At the PBEsol on r²SCAN+rVV10 geometries level, a vacuum-separated HfO₂ (010) slab containing 6 cation planes and constructed from the non-centrosymmetric orthorhombic structure (space group Pca2_1) (polar axis c, 2×1 cell, bare, doped with 1 Ti for Hf per 53 Å² cell, dopants in the second cation layer at the face with the higher vacuum level before doping) (remark: the same calculation in r2SCAN+rVV10 missed its lab check) shows a Ti seg. energy vs. mid-film position (favorable when negative) of -0.406 eV per Ti.